compound, system, theory, remark, log10 of the gas-surface reaction rate in s⁻¹ per free site at a reactant gas pressure of 1 Torr and 400 °C, log10 of the gas-surface reaction rate in s⁻¹ per free site at a reactant gas pressure of 1 Torr and 600 °C, log10 of the gas-surface reaction rate in s⁻¹ per free site at a reactant gas pressure of 1 Torr and 800 °C, log10 of the gas-surface reaction rate in s⁻¹ per free site at a reactant gas pressure of 1 Torr and 1000 °C, "lg(k/s⁻¹), adsorbed state → TS, at 400 °C", "lg(k/s⁻¹), adsorbed state → TS, at 600 °C"
"clean Si(001)-2×1, calculated in a cell of four dimers", "reaction SiH4(g) → SiH3* + H* (dissociative adsorption) at the two atoms of one dimer (bare Si and bare Si), 1.18 nm² cell", transition-state theory on HSE06-D3(BJ)//r2SCAN+rVV10, r2SCAN+rVV10 missed its lab check on barriers, 4.2, 3.9, 3.8, 3.8, 10.2, 10.6